With DFT (r2SCAN), we obtain for hydrogen interstitial (H_i) in low-density amorphous InGaZnO4, density 5.24 g/cc (O-Ga1Zn3 sites, averaged) (remark: a learned potential made the glass; not checked against measurements) an energy relative to the average O site (charge +1) of 0.23 eV.